Calculated properties

- a-InGaZnO₄ (cooling rate 270 K/ps), Zn atom (bonded to 4 O; 3.05 Å from the defect) at an O vacancy (charge +2; the missing O was bonded to 2 In and 1 Zn; nearest metals Zn at 2.0 Å, In at 2.5 Å, In at 2.6 Å, Zn at 2.8 Å and Zn at 3.0 Å): HSE06 on r²SCAN geometries (remark: such values missed their lab check; a learned potential made the glass; includes a lasting rearrangement of the glass; the sign means little, as η is near 1) ⁶⁷Zn quadrupolar coupling constant C_Q -23.3 MHz